Computed values

Formula & Case & Method & Remark & ΔEa,app (covered − clean), with gas-phase reference states [eV] \\
\hline
the reaction SiH(CH3)3* → SiH(CH3)2* + CH3* on Ru(0001) precovered with 11.8 Si per nm² & 1.02 nm² cell & r²SCAN+rVV10//rev-vdW-DF2 & the same calculation in rev-vdW-DF2 missed its lab check on clean surfaces' barriers; the barrier may be too high, as the path starts above the reactants' lowest state; counts from the reactant's rearranged layer; the top may be too high, as its layer is in a higher form than the reactant's; the clean surface's value is doubtful; it binds differently on the clean surface & 0.82 \\
MoO₂F₂(ads) → MoOF₂(ads) + O(ads) on Mo(110) at a H precoverage of 10.7 nm⁻² & 1.12 nm² cell & r²SCAN+rVV10//rev-vdW-DF2 & the same calculation in rev-vdW-DF2 missed its lab check on clean surfaces' barriers; the clean surface was searched harder than the layer; only an estimate, as no saddle converged & 0.73 \\